Calculated properties

[r²SCAN] Ti4InC2S (P-6m2): formation enthalpy = -1.11 eV atom⁻¹
[r2SCAN+rVV10] Ca₂NI (R3̄m, No. 166): formation enthalpy = -1.42 eV atom⁻¹
[r2SCAN+rVV10] K2MgGeSe4 (I-42m): formation enthalpy = -1.14 eV atom⁻¹
[r2SCAN+rVV10] Ba2TaSbO6 (Fm-3m): formation enthalpy = -2.79 eV atom⁻¹
[r2SCAN+rVV10] SnLa₂S₄ (Cc, No. 9): formation enthalpy = -1.92 eV atom⁻¹
[r2SCAN+rVV10] SiHCl (Pnma, No. 62): formation enthalpy = -0.57 eV atom⁻¹
[r2SCAN+rVV10] Ca3SnSe4 (P4/mmm): formation enthalpy = -1.85 eV atom⁻¹
[r²SCAN] Nb₂BiLaO₈ (P2, No. 3): formation enthalpy = -2.85 eV atom⁻¹